DFT results

| Formula | System | Theory | Remark | Activation barrier (from the adsorbed state) [eV] | Transition-state energy (relative to the separated reactants) [eV] | Reverse barrier (from the adsorbed products) [eV] | Overall barrier (largest rise from any state to a later one, desorption included) [eV] |
|---|---|---|---|---|---|---|---|
| α-cristobalite SiO2(101) with 4.9 single silanols per nm² | reaction O-HfCl3* + MeNH2 → O-HfCl2(NHMe)* + HCl (co-reactant's ligand exchange; following O-H* + HfCl4 → O-HfCl3* + HCl; the grafted Hf is bonded to one O and one OH of the surface), 1.63 nm² cell | HSE06-D3(BJ)//r²SCAN+rVV10 | r2SCAN+rVV10 missed its lab check on barriers; a lower path may exist; the saddle may be that of another motion | 1.97 | 0.64 | 0.10 | 2.21 |